DFT results

K2Po (Fm-3m), (111) surface, 9.6 Å film by PBEsol → calculated min. direct gap 1.783 eV
Zn4Au3InNi8 (#71) by EV93 → calculated band gap Eg 0.00 eV
Pd5Mo (#189), (10-10) facet, 12.4 Å thin film by PBEsol → vacuum work function 4.91 eV
HfSe2 (#166), 2D slab, 1L by HSE12 → calculated band gap Eg 1.55 eV [experimental value: bulk HfSe2 (CdI2 type, P-3m1): band gap 1.13 eV (indirect, optical absorption)]
NiZrHf2 (#62) by r2SCAN → volume 19.6 Å³ per atom
TaPt2 (Immm), (110) surface, 11.4 Å film by MVS → vacuum work function 4.79 eV
L21 AlCo2Ta, substitutional sodium impurity at the tantalum site, 1 out of 8 by r2SCAN → substitutional energy 3.49 eV
TlLaSSe (#160), (11-20) facet, 4.3 Å thin film by SevenNet-0 (machine-learned potential) → surface energy σ 0.41 J m-2